First-principles data

formula, system, method, remark, result
"Pca2₁ HfO2 with 3.12% Be on cation sites, compensated by vacancies on 1.56% of O sites", "(001) film, -2% biaxial strain, Hf31BeO63 SQS cell, homogeneous polarization switching via Pbcm with O crossing the cation planes", DFT-LDA, not checked against measurements, activation barrier for ferroelectric switching 142.2 meV per formula unit; end-point energy difference of the switching path (final minus initial) at fixed dopant arrangement 9.2 meV per formula unit; switched charge density along c divided by two (Ps) 70.3 μC/cm2
w-Zn0.67Mg0.33O with Na at 8.33% of the metal sites and charge-balancing vacancies at 4.17% of the O sites, "zero stress, single Zn28Mg16Na4O46 SQS, lowest-energy unconstrained switching path found, 48 f.u. reversed", DFT (PBEsol), not checked against measurements, activation barrier for ferroelectric switching 49.9 meV per formula unit
wurtzite GaN with Mg on 25% of the cation sites and Ge on 25% of the cation sites, "stress-free, one quasi-random Ga24Mg12Ge12N48 cell, lowest unconstrained path found for polarization reversal in 48 formula units", r2SCAN meta-GGA, not checked against measurements, activation barrier for ferroelectric switching 101.1 meV per formula unit
wurtzite AlN with Y on 8.33% of the cation sites, "(0001) film at +2% biaxial strain, one quasi-random Al44Y4N48 cell, uniform polarization reversal through the layered hexagonal structure", DFT (PBEsol), not checked against measurements, activation barrier for ferroelectric switching 232.3 meV per formula unit; end-point energy difference of the switching path (final minus initial) at fixed dopant arrangement 0.4 meV per formula unit
"Pca2₁ Hf0.5Zr0.5O2 with 3.12% Sr on cation sites, compensated by vacancies on 1.56% of O sites", "-1% biaxially strained (111) film, disorder represented by a single Zr16Hf15SrO63 SQS, concerted polarization flip along the tetragonal pathway", DFT (PBEsol), not checked against measurements, activation barrier for ferroelectric switching 57.2 meV per formula unit; end-point energy difference of the switching path (final minus initial) at fixed dopant arrangement 32.2 meV per formula unit; switched charge density along c divided by two (Ps) 51.2 μC/cm2
Pca2₁ Hf0.75Zr0.25O2 with 3.12% Ti on the cation sites, "zero stress, single Hf23Zr8TiO64 SQS, lowest-energy unconstrained switching path found, 32 f.u. reversed", r2SCAN+rVV10, not checked against measurements, activation barrier for ferroelectric switching 57.3 meV per formula unit
"Pca2₁ Hf0.25Zr0.75O2 with 6.25% Ca on cation sites, compensated by vacancies on 3.12% of O sites", "zero stress, single Zr23Hf7Ca2O62 SQS, homogeneous polarization switching via Pbcm, O ions crossing the cation planes", DFT-LDA, not checked against measurements, activation barrier for ferroelectric switching 134.8 meV per formula unit; end-point energy difference of the switching path (final minus initial) at fixed dopant arrangement 0.3 meV per formula unit; switched charge density along c divided by two (Ps) 64.0 μC/cm2
"Pca2₁ HfO2 with 6.25% Mg on cation sites, compensated by vacancies on 3.12% of O sites", "(111) film, in-plane biaxial strain +2%, a single quasi-random Hf30Mg2O62 configuration, best (lowest) unconstrained path found for reversing P in 32 f.u.", HSE06 on r2SCAN+rVV10 geometries, not checked against measurements, activation barrier for ferroelectric switching 23.7 meV per formula unit
polar Pca2₁ phase of ZrO2 with 12.5 cat.% Sc and 6.25 cat.% Mo, "zero stress, single Zr26Sc4Mo2O64 SQS, lowest-energy unconstrained switching path found, 32 f.u. reversed", DFT-LDA, not checked against measurements, activation barrier for ferroelectric switching 17.8 meV per formula unit
polar Pca2₁ phase of ZrO2 with 6.25 cat.% Sr and 6.25 cat.% W, "fully relaxed at zero stress, one Zr28Sr2W2O64 special quasirandom structure, uniform switching path that exchanges the polar and spacer layers", DFT (PBEsol), not checked against measurements, activation barrier for ferroelectric switching 21.1 meV per formula unit; end-point energy difference of the switching path (final minus initial) at fixed dopant arrangement -5.8 meV per formula unit; switched charge density along c divided by two (Ps) 52.6 μC/cm2
polar Pca2₁ phase of Hf0.5Zr0.5O2 with 3.12 cat.% Sr and 6.25 cat.% Ta, "zero stress, single Zr15Hf14Ta2SrO64 SQS, lowest-energy unconstrained switching path found, 32 f.u. reversed", DFT-LDA, not checked against measurements, activation barrier for ferroelectric switching 42.2 meV per formula unit
"Pca2₁ Hf0.5Zr0.5O2 with 6.25% Ho on cation sites, compensated by vacancies on 1.56% of O sites", "zero stress, single Hf15Zr15Ho2O63 SQS, homogeneous polarization switching via Pbcm, O ions crossing the cation planes", DFT-LDA, not checked against measurements, activation barrier for ferroelectric switching 145.9 meV per formula unit; end-point energy difference of the switching path (final minus initial) at fixed dopant arrangement 3.1 meV per formula unit; switched charge density along c divided by two (Ps) 66.3 μC/cm2